r2SCAN meta-GGA run on diffusion of the Si self-interstitial along the (211) twin boundary in C11b MoSi2 (remark: not checked against measurements) finished: migration barrier (along [1-20]) = 0.90 eV, migration barrier (along [21-5]) = 0.90 eV, migration barrier in the easiest direction minus the bulk's = 0.48 eV, migration barrier in the easiest direction minus the bulk's, plus the segregation energy = -3.49 eV
RPBE run on isolated Al adatom on tetragonal D0_22 Al3Nb(103) with Al termination, without reconstruction, thermodynamically most stable termination (remark: the same calculation in r2SCAN missed its lab check on pure metals' adatoms; uses lower magnetic states in which it wasn't relaxed; this ideal face wouldn't be stable in equilibrium) finished: migration barrier (along [010]) = 0.85 eV, migration barrier (across [010]) = 0.86 eV
r2SCAN meta-GGA run on W (Im-3m, No. 229), vacancy-mediated Co diffusion, substitutional on the W site, paired with V_W (remark: not checked against measurements) finished: migration barrier (in all three dimensions) = 1.84 eV, top of the highest hop in which the guest moves (above the lowest guest-vacancy pair) = 0.87 eV, solute-vacancy binding energy (positive if they attract) = 0.14 eV
DFT (PBEsol) run on cubic diamond (C), interstitial Co (Co_i) diffusion, path: the lowest for long-range travel, charge +1 finished: migration barrier = 1.00 eV
DFT (PBEsol) run on fluorite-type CoSi2 (Fm-3m), He migration by the interstitial mechanism, path: the lowest for long-range travel (remark: not checked against measurements) finished: migration barrier = 3.17 eV, migration volume (positive if pressure raises the barrier) = 7.3 Å³, slope of the migration barrier with tensile biaxial strain in the (001) plane (minimum over orientations) = -92 meV/%, slope of the migration barrier with tensile biaxial strain in the (001) plane (maximum over orientations) = -58 meV/%, slope of the migration barrier with tensile strain under uniaxial stress along [100] (minimum over orientations) = -29 meV/%, slope of the migration barrier with tensile strain under uniaxial stress along [100] (maximum over orientations) = -7 meV/%
PBEsol on r2SCAN geometries run on NTa (P-6m2, No. 187), vacancy-mediated Co diffusion, substitutional on the Ta site, paired with V_Ta (remark: not checked against measurements; activation energies built on it missed their lab check) finished: migration barrier (within the (001) plane) = 3.02 eV, upper bound on the migration barrier (in all three dimensions) = 3.92 eV, top of the highest hop in which the guest moves (above the lowest guest-vacancy pair) = 1.52 eV
DFT (PBEsol) run on diffusion of the Ru self-interstitial in bulk RuAl (remark: the same calculation in r2SCAN missed its lab check) finished: migration barrier = 0.07 eV
r2SCAN meta-GGA run on cubic O3Y2, interstitial B (B_i) diffusion, path: the lowest for long-range travel, charge +3 (remark: not checked against measurements) finished: migration barrier = 2.26 eV
HSE06 hybrid DFT run on HfO2 (Pca21, No. 29), interstitial Ca (Ca_i) diffusion, path: the lowest for long-range travel along one line, charge +2 (remark: depends on the cell's size; not checked against measurements) finished: migration barrier = 2.40 eV
DFT (PBEsol) run on diffusion of the Si vacancy along the Σ3 (111)[1-10] symmetric tilt grain boundary in fluorite NiSi2 (remark: not checked against measurements) finished: migration barrier (along [1-10]) = 1.05 eV, migration barrier (along [11-2]) = 1.05 eV, migration barrier in the easiest direction minus the bulk's = -0.20 eV, migration barrier in the easiest direction minus the bulk's, plus the segregation energy = 0.65 eV
DFT (PBEsol) run on single vacancy at the (311) surface of face-centered cubic copper, larger 165-site slab cell, bulk-terminated surface (remark: the same calculation in r2SCAN missed its lab check on pure metals' adatoms) finished: migration barrier (along [0-11]) = 0.59 eV, migration barrier (across [0-11]) = 0.94 eV
DFT (PBEsol) run on zinc-blende SiGe (F-43m), Sn migration by the interstitial mechanism, an ordered alloy, path: the lowest for long-range travel, charge 0 (remark: not checked against measurements) finished: migration barrier = 1.04 eV